[v2-sregTM] PH4I [P4/nmm], Ge(P) defect, 1 in every 8 substituted: total magnetic moment per cell = 0.986 μB, maximum atom-resolved spin moment = 0.075 μB
[rVV10] NbSe2 [P-6m2], Ti(Nb) defect (site 3 of 3), 1 in every 12 substituted (remark: doubtful: the cells may be in different spin or electronic states, so their differences needn't come from the stated change): total magnetic moment per cell = 5.413 μB
[DD-PBE0] zinc-blende SiGe, Au(Si) defect, dopant: Au, 12.5% (remark: doubtful): total magnetic moment per cell = 0.250 μB, maximum atom-resolved spin moment = 0.035 μB
[DFT-PBEsol] Ti2AgAl3 [R-3m], Si(Al) defect, 1 in every 12 substituted (remark: doubtful): total magnetic moment per cell = 0.000 μB
[N12-SX] GeBrAt [P3m1], neutral V(At) defect, 27-site supercell (remark: doubtful): total magnetic moment per cell = 1 μB
[DFT (r2SCAN)] Sr2Bi2O5 [P2_1/m], Zn(Bi) defect (site 2 of 2), 1 in every 8 substituted: total magnetic moment per cell = 1 μB, maximum atom-resolved spin moment = 0.391 μB
[DFT-PBEsol] K2NiBr5 [I4mm], Te(Br) defect (5-fold site), 1 in every 20 substituted: total magnetic moment per cell = 3 μB, maximum atom-resolved spin moment = 0.691 μB
[hybrid DFT (HSE06)] CrAg3Se4 [P-43m], Cd substituting for Ag, 8.33% Cd: total magnetic moment per cell = 5.528 μB, maximum atom-resolved spin moment = 2.707 μB
[vdW-DF-C09] InGaAl4As6 [Cm], neutral As vacancy (site 1 of 6), 36-atom cell: total magnetic moment per cell = 1 μB, maximum atom-resolved spin moment = 0.279 μB
[DFT (r2SCAN)] Li2BF5 [Fddd], Ge(B) defect, 1 in every 4 substituted: total magnetic moment per cell = 1 μB
[HSE12] FeBiO4 [Cmmm], neutral Bi(Fe) defect, 24-site supercell: total magnetic moment per cell = 14.32 μB, maximum atom-resolved spin moment = 4.229 μB
[r2SCAN+D3(BJ)] CaMgGe [P4/nmm], As(Ge) defect, 1 in every 8 substituted (remark: doubtful: the moment doesn't fit the electron count, so bands are partly filled on this k-mesh): total magnetic moment per cell = 0.853 μB, maximum atom-resolved spin moment = 0.050 μB
[HSEsol] BaLaFeBiO6 [Cm], neutral H(i) defect, 30-site supercell: total magnetic moment per cell = 13 μB, maximum atom-resolved spin moment = 4.038 μB
[EV93] SrLaAgSSe2 [Cmcm], As(Se) defect, 1 in every 12 substituted (remark: doubtful): total magnetic moment per cell = 0.333 μB, maximum atom-resolved spin moment = 0.094 μB
[optB88-vdW] RbCaCl3 [R3c], neutral Ca(Rb) defect, 40-site supercell: total magnetic moment per cell = 0.999 μB, maximum atom-resolved spin moment = 0.211 μB
[DFT-PBEsol] MgAl2O4 [Cmcm], Re substituting for Mg, 1 in 6: total magnetic moment per cell = 1 μB, maximum atom-resolved spin moment = 0.582 μB
[r2SCAN+rVV10] Cu2ZnGeTe4 [I-42m], Co(Cu) defect, 1 in every 8 substituted (remark: doubtful: the moment doesn't fit the electron count, so bands are partly filled on this k-mesh): total magnetic moment per cell = 2.379 μB, maximum atom-resolved spin moment = 2.149 μB
[TASK] orthorhombic FeSi2, Be(Si) defect (site 1 of 2), dopant: Be, 6.25%: total magnetic moment per cell = 2.001 μB, maximum atom-resolved spin moment = 1.577 μB
[M06-SX] Mg3Cd2HgS6 [P3m1], Ga(Hg) defect, 1 in every 4 substituted (remark: doubtful): total magnetic moment per cell = 0.500 μB, maximum atom-resolved spin moment = 0.041 μB
[DFT (r2SCAN)] Si2GeN4 [P2_1/m], neutral V(Si) defect (site 2 of 2), 28-site supercell: total magnetic moment per cell = 4 μB
[AK13] NaBa3RuO6 [R-3c], Co(Ru) defect, 1 in every 4 substituted (remark: not the ground state; doubtful: the moment doesn't fit the electron count, so bands are partly filled on this k-mesh): total magnetic moment per cell = 10.85 μB, maximum atom-resolved spin moment = 2.073 μB
[DFT (LDA)] kesterite-type Cu2ZnGeS4, Ru(Zn) defect, 1 in every 4 substituted (remark: doubtful: the moment doesn't fit the electron count, so bands are partly filled on this k-mesh): total magnetic moment per cell = 0.587 μB, maximum atom-resolved spin moment = 0.300 μB
[DFT (r2SCAN)] K2Cu3Se4O12 [P-1], neutral V(Se) defect (site 1 of 2), 42-site supercell: total magnetic moment per cell = 6 μB, maximum atom-resolved spin moment = 0.708 μB
[hybrid DFT (HSE06)] MnPd14Ag [P4/mmm], neutral V(Pd) defect (site 2 of 5), 32-site supercell: total magnetic moment per cell = 18.78 μB, maximum atom-resolved spin moment = 4.480 μB